1. the second transition state in the aqueous cleavage of the Si-O bond of Si(OSiH3)(OH)2-OH (a cluster model of SiO2) by two HF, 3 further explicit waters, etchant at 1 mol/L, its parts already together, associative path; at this point: 3 H transfers: B3LYP-D4/C-PCM Si–O_LG distance (LG: leaving group) 1.673 Å, imaginary frequency magnitude 503 1/cm
2. TS2 for Si–O cleavage in SiF$_{3}$-OSi(OH)$_{3}$ (SiO$_{2}$ cluster model) by F⁻ in water, 6 further explicit waters, etchant at 1 mol/L, associative path; at this point: Si-O forms: B3LYP-D4/C-PCM Si–O_LG distance (LG: leaving group) 1.661 Å, imaginary frequency magnitude 94 1/cm, forming Si–O bond distance 2.930 Å, angle between the incoming and leaving groups at the reaction center 75 degrees
3. second transition state in the aqueous cleavage of the Si-O bond of Si(OSiH3)3-OH (a cluster model of SiO2) by water (helped by H2PO4⁻), 3 further explicit waters, etchant at 1 mol/L, associative path; at this point: H transfer: B3LYP-D4/C-PCM Si–O_LG distance (LG: leaving group) 1.700 Å, imaginary frequency magnitude 353 1/cm
4. second intermediate in the aqueous cleavage of the Si-O bond of SiF3-OAl(OH)3⁻ (a cluster model of a silicate of Al) by F⁻, 3 further explicit waters, etchant at 1 mol/L, associative path; at this point: adduct: B3LYP-D4/C-PCM (remark: continuum solvation is poor at so high a charge) Si–O_LG distance (LG: leaving group) 1.686 Å